Simulation summary

compound, system, functional, remark, result
gaseous TiBr2, name: titanium dibromide, ωB97M-V//ωB97X-D3(BJ), a ground state's spin is unsure, E(anion//anion) − E(anion//neutral) 0.05 eV
polar orthorhombic (Pca21) HfO2 with Zr on 50% of the cation sites, "stress-free, one quasi-random Hf16Zr16O64 cell", HSE06 on r2SCAN+rVV10 geometries, -, computed band-gap energy (counting any defect levels) 5.72 eV